First-principles data

Compound; Symmetry; Case; Theory; Result; expt.
ZrAlB4; No. 47; under biaxial strain of +2% in the (001) plane; DFT-LDA; "density of states N(E) averaged over approximately E_F ± 0.2 eV 0.171 states/eV per atom; energy relative to the unstrained structure 11.22 meV/atom; average in-plane stress (σ_xx + σ_yy)/2 (tensile > 0) 9.542 GPa"; -
PtNi3Si4; No. 146; under biaxial strain of -1.5% in the (0001) plane; GGA-PBE; "density of states N(E) averaged over approximately E_F ± 0.2 eV 0.400 states/eV per atom; energy relative to the unstrained structure 3.417 meV/atom; average in-plane stress (σ_xx + σ_yy)/2 (tensile > 0) -2.974 GPa"; -
Ti3Co3Si2Ge; No. 174; (0001)-plane biaxial strain: +2%, cell clamped out of plane; GGA-PBE; "density of states N(E) averaged over approximately E_F ± 0.2 eV 0.842 states/eV per atom; DOS spin polarization near E_F 9.39 %; largest local magnetic moment (spin contribution) 0.311 μ_B; energy relative to the unstrained structure 11.96 meV/atom; average in-plane stress (σ_xx + σ_yy)/2 (tensile > 0) 6.885 GPa"; -
Ac2ZnSn; No. 225; under biaxial strain of +1% in the (001) plane; DFT-LDA; "density of states N(E) averaged over approximately E_F ± 0.2 eV 0.874 states/eV per atom; ⟨v_F⟩ 3.615 10⁵ m/s; energy relative to the unstrained structure 0.901 meV/atom; average in-plane stress (σ_xx + σ_yy)/2 (tensile > 0) 0.517 GPa"; -
orthorhombic PtSi; Pnma; +3% biaxial strain in the (001) plane, other dimensions held; GGA-PBE; "density of states N(E) averaged over approximately E_F ± 0.2 eV 0.257 states/eV per atom; average in-plane stress (σ_xx + σ_yy)/2 (tensile > 0) 9.311 GPa"; -
ThFe2; No. 227; under 3 GPa; r2SCAN+rVV10; "density of states N(E) averaged over approximately E_F ± 0.2 eV 1.086 states/eV per atom; DOS spin polarization near E_F -38.94 %; largest local magnetic moment (spin contribution) 2.413 μ_B"; -
hcp ruthenium metal; -; -; revPBE; "density of states N(E) averaged over approximately E_F ± 0.2 eV 0.815 states/eV per atom; ⟨v_F⟩ 6.685 10⁵ m/s"; -
RuCoNiSi6; No. 44; under 8 GPa; DFT-LDA; density of states N(E) averaged over approximately E_F ± 0.2 eV 0.322 states/eV per atom; -
NiAs-type MoN; P63/mmc; -; PW91; "density of states N(E) averaged over approximately E_F ± 0.2 eV 0.481 states/eV per atom; ⟨v_F⟩ 6.765 10⁵ m/s"; -
TiHf2C2N; No. 107; -; LAK; density of states N(E) averaged over approximately E_F ± 0.2 eV 0.199 states/eV per atom; -
CaIr2; No. 227; constrained to the SrIr2 lattice; WC; density of states N(E) averaged over approximately E_F ± 0.2 eV 1.044 states/eV per atom; -
nickel phosphorus triselenide; No. 12; constrained to the NiPS3 lattice; rev-vdW-DF2; "density of states N(E) averaged over approximately E_F ± 0.2 eV 0.436 states/eV per atom; largest local magnetic moment (spin contribution) 0.626 μ_B"; -
WReS2Se2; P-6m2; +0.8% biaxial strain in the (11-20) plane; DFT-LDA; density of states N(E) averaged over approximately E_F ± 0.2 eV 0.380 states/eV per atom; -
TlInSSe; No. 123; -; revTPSS; "density of states N(E) averaged over approximately E_F ± 0.2 eV 0.490 states/eV per atom; ⟨v_F⟩ 7.300 10⁵ m/s"; -
Ni3Fe; No. 59; -; r²SCAN; "density of states N(E) averaged over approximately E_F ± 0.2 eV 0.691 states/eV per atom; DOS spin polarization near E_F -63.35 %; largest local magnetic moment (spin contribution) 3.051 μ_B"; Ni3Fe (Cu3Au type, Pm-3m): ordered moment 2.99 μB (for Fe, ordered state)
Ta2VC3; No. 139; under biaxial strain of +1.5% in the (001) plane; r²SCAN; "density of states N(E) averaged over approximately E_F ± 0.2 eV 0.416 states/eV per atom; energy relative to the unstrained structure 11.47 meV/atom; average in-plane stress (σ_xx + σ_yy)/2 (tensile > 0) 11.07 GPa"; -